monoclinic Rb$_3$FeO$_3$ (C2/m) | hybrid DFT (HSE06) | calculated E$_g$ 3.5 eV
tetragonal ZrMnIr$_2$ (P4/mmm) | DFT (r2SCAN) | Drude plasma frequency 4.38 eV | rms Fermi velocity ⟨v_F²⟩^(1/2) 6.28 ×10⁵ m/s | ρλ 16.9 ×10⁻¹⁶ Ω m² | minimum unscreened plasma frequency 4.07 eV | maximum plasma energy ħω_p 4.94 eV | product of resistivity and electron mean free path along the most favourable axis 13.1 ×10⁻¹⁶ Ω m²
monoclinic MgV$_3$O$_8$ (P2$_1$/c) | r²SCAN+U shifted to the HSE06 gap | RI (long-wavelength limit) 2.10 | high-frequency dielectric constant 4.41 | RI at 589 nm 2.18 | long-wavelength refractive-index anisotropy 0.039 | birefringence at a wavelength of 589 nm 0.043 | Abbe coefficient 16
hexagonal Ti$_4$ZnC$_2$Sb (P$\bar{6}$m2) | DFT (r2SCAN) | density of states at the Fermi energy including spin-orbit interaction 0.47 per eV per atom
monoclinic Ba$_2$Cu$_4$Zn$_5$ (C2/m) | DFT (r2SCAN) | Cu–Cu nearest-neighbor distance 2.33 angstrom | nearest-neighbour bond length d(Cu–Zn) 2.46 angstrom | nearest-neighbour bond length d(Ba–Cu) 3.20 angstrom
tetragonal Mg$_5$PdAl (P4/mmm) | DFT (r2SCAN) | mean Mg Bader volume 8.0 Å³ | mean Pd Bader volume 52.0 Å³ | mean Al Bader volume 50.6 Å³
monoclinic RbCaCdCl$_5$ (C2/c) | r²SCAN+rVV10 | volume 31 Å³/atom
orthorhombic Y$_3$CoSi$_2$ (Pnma) | DFT (r2SCAN) | yttrium 4d density of states at the Fermi energy per eV per yttrium atom 0.45 | cobalt 3d density of states at the Fermi energy per eV per cobalt atom 0.93 | silicon 3p density of states at the Fermi energy per eV per silicon atom 0.23
orthorhombic Cs$_2$NbTe$_3$ (Cmcm) | r²SCAN+rVV10 | electron occupation of the 5p subshell per tellurium atom 4.7 | occupied Te 5p band centre relative to the VBM -2.26 eV
trigonal RbBi(SeO$_4$)$_2$ (P$\bar{3}$) | DFT (r2SCAN) | effective mass of conduction electrons within the a–b plane 0.59 m_0 | c-axis electron effective mass 0.95 m_0
cubic Ca$_6$Ge$_2$NF (Fm$\bar{3}$m) | DFT (r2SCAN) | nearest-neighbour bond length d(Ca–N) 2.31 angstrom | nearest-neighbour bond length d(Ca–F) 2.46 angstrom | nearest-neighbour bond length d(Ca–Ge) 3.38 angstrom
Ba2Zn2Sb3 (C2/m) | r²SCAN+rVV10 | incompressibility 42 GPa